First-principles data

| Crystal | Space group | System | Method | Remark | Result |
|---|---|---|---|---|---|
| Σ37 (743)[-111] symmetric tilt grain boundary in CsCl-type NiAl | - | - | r2SCAN | not checked against measurements; a lower structure may exist; may depend on the cell's size | grain boundary energy per unit area 0.972 J m-2; excess volume per area, ΔV/A 0.16 angstrom |
| polar Pca2₁ ZrO2 containing Gd on 6.25% of cation sites together with compensating O-site vacancies on 1.56% of O sites | - | (111) film, biaxial strain ε = -2%, one quasi-random cation arrangement in a Zr30Gd2O63 cell | r2SCAN | not checked against measurements; the polar phase is strongly distorted | average clamped static dielectric constant 30.4; clamped out-of-plane dielectric constant of the film (static) 30.6; average high-frequency dielectric constant ε∞ 4.97; static dielectric constant along the long a axis at fixed strain 22.0; ε22^S (static) 30.4; εcc(0) at fixed strain, c being the polar axis 38.8 |
| initially bare anatase TiO2(101), after adsorbing 7.8 HCl per nm² | - | 1.16 nm² cell | r²SCAN+rVV10 | - | ⟨q_Bader⟩ before modification, surface Ti sites taking up 1 added Cl 2.30 e; q_Ti from Bader analysis, averaged over surface Ti with 1 bonded added Cl, after modification 2.33 e; average backbond length to O before the modification for surface Ti bound to 1 of the added Cl (intact backbonds only) 1.912 angstrom; dbb(Ti–O), mean over intact back bonds, after modification, surface Ti bonded to 1 added Cl 1.960 angstrom |
| amorphous multicomponent oxide with In, Ga and Zn cations in a mole ratio of 1:3:6 | - | O atom (bonded to 4 Zn; 3.03 Å from the defect) at an O vacancy holding two H (charge +2; as one H on metal and a hydroxyl; the missing O was bonded to 1 In, 1 Ga and 2 Zn; nearest metals Ga at 1.9 Å, Zn at 2.0 Å, Zn at 2.2 Å, In at 3.1 Å and Ga at 3.5 Å) | r2SCAN | such values missed their lab check; a learned potential made the glass | ¹⁷O quadrupolar coupling constant C_Q -0.88 MHz; asymmetry ηQ of the quadrupole coupling tensor 0.29 |
| the gas-phase dissociative ionization e⁻ + HfCp2Br2 → HfCp2Br + Br⁺ + 2 e⁻ | - | - | ωB97M-V//ωB97X-D3(BJ) | not checked against measurements | minimum energy thermochemically required for the reaction at 0 K 15.61 eV |
| Mo | Im-3m | Al on Mo's site at the 1/2⟨111⟩ screw dislocation, Burgers vector 1/2⟨111⟩, line along ⟨111⟩, one defect per 8.1 Å of line | PBEsol | - | shortest interatomic distance to Al in the bulk crystal 2.74 angstrom; Löwdin charge of Al in the bulk -0.62 e |
| Rh | Fm-3m, No. 225 | under (111)[-1-12] shear, all other stress components relaxed | r2SCAN | - | strain energy at 1.4% shear strain 1.2 meV/atom; strain energy at 3.5% shear strain 7.7 meV/atom; strain energy at 7% shear strain 30.8 meV/atom; strain energy at 10.5% shear strain 68.5 meV/atom; strain energy at 14% shear strain 118.6 meV/atom; strain energy at 17.5% shear strain 176.9 meV/atom |
| CH3NC(CH3)O adsorbed on the Ru (10-11) facet | - | - | optB88-vdW//rev-vdW-DF2 | the same calculation in rev-vdW-DF2 missed its lab check | E_form using CH4, NH3, H2O and H2 gases as references 1.39 eV |
| perovskite polymorph of SrTiO3 | - | (110) film clamped to the lattice of SrVO3, space group Imma, pseudocubic axes a ≤ b, single domain at 0 K and fixed strain | LDA | the same calculation in r2SCAN+rVV10 missed its lab check; functionals disagree over twofold along one direction; functionals disagree on whether it's polar; omits the quantum motion that keeps real SrTiO3 non-polar | mean static dielectric constant ε0 318; static dielectric constant perpendicular to the film 426; static dielectric constant along a 420; static εr along b 434; static relative permittivity along the c axis 101 |
| Cu | Fm-3m, No. 225 | isolated 1.24 nm thick (111) slab, 6 atomic layers thick, top surface covered by an ordered oxygen overlayer at 9 atoms nm⁻², T = 300 K, current ∥ [10-1] | r2SCAN | not checked against measurements; magnetic here, unlike the bulk, perhaps spuriously; functionals differ widely on its moments | G_ball/W 11.6 G₀/nm; area-specific ballistic conductance G_bal/A 0.725 ×10¹⁵ S/m²; ballistic conductance per area normalized to the bulk value 0.617; σ/σ_bulk (same constant τ) 0.427; ratio of majority-spin to total ballistic conductance 53 %; ballistic conductance relative to the clean film along the same crystal direction 0.600 |
| O segregated to the coincidence interface between Cu(111) and C-terminated 3C-SiC(-1-1-1) | - | Γ = 1/0.72 atoms/nm², 13:9 interface supercell, twisted by 13.9°, SiC lattice strained -1.4% and -1.4% | r2SCAN | not checked against measurements; an idealized interface, with no sites tried inside the SiC | energy to move a solute from an interstitial site in bulk Cu to the Cu fracture surface (negative if bound) -1.87 eV |
| W (110), bare | - | reaction MoO2Cl2 → MoO2Cl* + Cl* at a full inhibitor layer of aniline (bound by aniline → C6H6N* + ½ H2; 2.0 per nm²), 1.48 nm² surface unit cell | r²SCAN+rVV10 | an unconfirmed saddle | interatomic distance between the reacting molybdenum and chlorine atoms at the transition state 2.94 angstrom; interatomic distance between the reacting molybdenum and tungsten atoms at the transition state 2.53 angstrom; interatomic distance between the reacting chlorine and tungsten atoms at the transition state 2.53 angstrom |
| 4H-SiC | P63mc | O on C's site, on the quasi-cubic site of C, net spin 1 μB at charge +1 and 0 μB at charge 0, in a metastable form at charge +1 | r2SCAN | from an extrapolated curve; such barriers missed their lab check, and real ones can be far lower | classical barrier to hole trapping by the defect in charge state 0, from configuration-coordinate curves 0.08 eV |
| dissociation of adsorbed Ir(C2H5)(CO)3 into adsorbed Ir(C2H4)(CO)3 and H on Ir(111) | - | - | harmonic transition-state theory on rev-vdW-DF2 | this method missed its lab check on barriers; a ligand is bound by another atom than usual; only an estimate, as no saddle converged; further bonds break past the saddle | log10(k1/s⁻¹), forward step, T = 200 °C 9.2; log10(k1/s⁻¹), forward step, T = 300 °C 9.8; log10(k1/s⁻¹), forward step, T = 400 °C 10.2; lg(k_rev/s⁻¹) at 300 °C, site-normalised, unit coverages 6.5 |
| surface reaction SiClF2_ads → SiF2_ads + Cl_ads on NiSi(111), Ni/Si termination | - | - | rev-vdW-DF2 | - | r(Si···Cl) of the scissile bond in the transition structure 3.13 angstrom; magnitude of the imaginary frequency at the transition state in the rigid-slab approximation 54 cm⁻¹; Q_ads^TS (Bader, net) -0.48 e; zero-point energy correction to the forward activation energy -0.03 eV |
| In11La5Ni6 | Cmmm, No. 65 | r2SCAN-relaxed structure, c < a < b | PBEsol + Boltzmann transport with a constant mean free path | the same calculation in r2SCAN missed its lab check; so anisotropic that a polycrystal's value can lie far from the mean | low-field Hall coefficient R0 for H ∥ a at T = 295 K -0.383 ×10⁻¹⁰ m³/C; ordinary Hall coefficient R0 at 295 K in a weak field parallel to b (negative for electron-like carriers) 8.23 ×10⁻¹⁰ m³/C; ordinary part of the weak-field Hall coefficient at 295 K for H//c (RH < 0 if electron-like) -4.32 ×10⁻¹⁰ m³/C; orientation-averaged normal Hall coefficient at 295 K (low field, negative for n-type conduction) 1.17 ×10⁻¹⁰ m³/C |